r²SCAN predicts that NiAgCu2 in I-4m2 (+1.2% uniaxial strain along [110]) has an average DOS within approximately ±0.2 eV of the Fermi level of 0.440 states/eV per atom, an average electron speed at the Fermi level of 6.046 10⁵ m/s, a strain energy per atom of 0.616 meV/atom and a uniaxial normal stress (compression negative) of 1.350 GPa.

PBE+D3(BJ) predicts that ordered BiSbSe1.5Te1.5 in R3m (+1% axial strain in the [1-100] direction) (remark: doubtful: the gap is so narrow that the bands may be inverted) has an effective mass of electrons of 0.12 m_0.

PBEsol predicts that As1 Bi1 Fe2 K1 in I4mm (biaxial ε∥ = +2.25%, (100) plane) (remark: doubtful) has a strain energy per atom of -2.020 meV/atom.

Experimentally, PtNi3 (Pm-3m) has a saturation moment per atom of 0.415 μB (Cu3Au type, 0 K, ordered state). r²SCAN predicts that Cu3Au-type PtNi3 has a magnetization M of 0.70 Bohr magnetons per atom.